Ca2NiSi (P-3m1) (no spin) was studied in r2SCAN, where its calculated energy band gap equals 0.00 eV.
Within G0W0@r²SCAN, Sn3Ti2O10 (Cmm2) is found to have a calculated E_g,dir − E_g (G0W0, no excitonic effects) of 0.00 eV.
Within r²SCAN+rVV10, a Ni2La2Te(10-13) slab (P-6m2) (without spin polarization) is found to have a γ_surf of 1.02 J m⁻².
In2Ti2N (R-3m) was studied in r2SCAN, where its bulk modulus K equals 116 GPa.
orthorhombic InS (Pnnm) was studied in DD-r²SCANH with spin-orbit coupling, where its calculated energy band gap equals 2.01 eV. Measurements on InS (Pnnm) find a band gap of 2.07 eV (β, orthorhombic, indirect).
TlNaTe (P4/nmm) was studied in HSE06+D3, where its calculated smallest valence-to-conduction band separation at the same k-point equals 1.62 eV, its ρ equals 6.59 g/cm^3 and its formation energy ΔE_cp relative to the most competing phases equals 16 meV/atom.
Within HSEsol, CuK2As (Cmcm) is found to have a calculated energy band gap of 1.83 eV.
Within r2SCAN, GaTlTe2 (I4/mcm) is found to have an electronic part of the relative permittivity at the r²SCAN level of 11.72.
Within phonons at Γ and the response to a field (r²SCAN+rVV10), stannite-type ZnCu2SiTe4 is found to have a DC dielectric constant specified in the AMSET settings of 12.7 and an effective polar optical phonon energy ħω_po of 25 meV.
Within HSE06+D3, ordered Ga0.5Al0.5Sb (R3m) is found to have a static k value of 12.5.
ordered Mg0.5Zn0.5SiP2 (I-4) was studied in r²SCAN+rVV10, where its ρ equals 2.83 g/cm^3, its formation energy ΔE_cp relative to the most competing phases equals 17 meV/atom and its crystal binding energy relative to isolated atoms equals 3.85 eV per atom.
Zn4Ni15Mn (P4/mmm) was studied in r2SCAN, where its largest site-resolved magnetic moment equals 3.46 Bohr magnetons, its saturation magnetisation μ_0M_s equals 0.56 T, its abs((N_↑ − N_↓)/(N_↑ + N_↓)) at E_F equals 50 % and its energy by which FM order is favored over the best competing order equals 9 meV per magnetic atom.
Within DD-RSH-CAM with spin-orbit coupling, CdHfO3 (Pnma) is found to have a calculated energy band gap of 4.97 eV.
Within r2SCAN, the (100) surface of Tm3GaN (Pm-3m) is found to have a γ_surf of 1.22 J m⁻².
MgCd2Se3 (Imm2) was studied in AMSET (on HSE06's bands), where its photodiode electron mobility μ_n equals 233.0 cm2/V·s and its hole mobility in the photodiode equals 18.2 cm2/V·s.
Within r2SCAN, Sc3S4 (Cmmm) is found to have a formation energy from the elements of -2.21 eV per atom.